Simulation summary

LaPaO4 (P4/mmm); DFT-r2SCAN; static dielectric constant ε_0 28
KNi₂S₃ (R3̄m); DFT-r2SCAN; static dielectric constant ε_0 11